Computed values

## 1T-VCl2 [P-3m1]
r2SCAN results
remark: not the ground state; doubtful
m<sub>h</sub>* (harmonic average over directions): 6.441 m_0

## Co<sub>2</sub>NiFe [I4/mmm, no. 139]
PET-OMat-S (machine-learned potential) results
Voigt–Reuss–Hill shear modulus: 83.35 GPa
aggregate Young's modulus Y (VRH): 215.0 GPa
stiffness matrix element C11: 232.5 GPa
stiffness matrix element C12: 149.7 GPa
stiffness matrix element C13: 135.7 GPa
stiffness matrix element C33: 229.0 GPa

## CoAl<sub>2</sub> [Fddd, no. 70]
PBEsol results
calculated density: 4.592 g/cm^3
mean NN distance: 2.414 Å
cell parameter a: 4.688 Å
b lattice parameter: 8.678 Å
c-axis length: 16.05 Å
mean distance d<sub>avg</sub> of the 4 nearest atoms from the Al site: 2.454 Å

## KHgCl<sub>3</sub> [Pm-3m, no. 221]
optB88-vdW results
polycrystalline longitudinal sound velocity: 3.588 km s⁻¹
transverse acoustic velocity v<sub>T</sub> in polycrystalline form: 1.734 km s⁻¹
θ<sub>D</sub> from elastic constants: 186.2 K

## TaWC<sub>2</sub> [P-6m2, no. 187]
WC results
calculated E<sub>g</sub>: 0.00 eV

## NbNBr [P-3m1, no. 164]
PBE+D3(BJ) results
mean density of states in a window of roughly ±0.4 eV centred on E<sub>F</sub>: 0.576 states/eV per atom

## ordered PbZr<sub>0.5</sub>Ti<sub>0.5</sub>O<sub>3</sub> [Pmm2, no. 25], under biaxial strain of +2.25% in the (010) plane
MACE-MPA-0 (machine-learned potential) results
remark: doubtful: it relaxed to a cell whose proportions differ from the given one's by over 8%
E(ε) − E(0): 4.994 meV/atom
half-trace of the in-plane stress tensor (compression negative): 2.289 GPa

## ZrTaC [P3m1, no. 156]
SevenNet-l3i5 (machine-learned potential) results
remark: doubtful: the cell is unstable against strain in DFT
incompressibility: 179 GPa

## TaCu [P4/mmm]
r2SCAN results
atomic volume: 14.9 Å³/atom

## Pt<sub>2</sub>GaBi [Pmmn, no. 59], under biaxial strain of -2% in the (001) plane
PBEsol results
cell parameter a: 4.002 Å
b lattice parameter: 5.408 Å
c-axis length: 7.141 Å
calculated density: 14.38 g/cm^3
mean NN distance: 2.603 Å
minimum distance from Pt to its nearest neighbors: 2.530 Å

## BeCo<sub>2</sub>Ge [Fm-3m, no. 225]
PBEsol results
remark: doubtful
mean density of states in a window of roughly ±0.2 eV centred on E<sub>F</sub>: 0.490 states/eV per atom

## ZrMoSe<sub>4</sub> [P-6m2, no. 187]
LDA results
E<sub>f</sub>: -0.89 eV/atom